Compound  Symmetry  Method  Reflectance dip wavelength [nm]  dip reflectivity R_dip [%]
Sc8Ge3BiTe4  R-3m  r2SCAN meta-GGA  520  37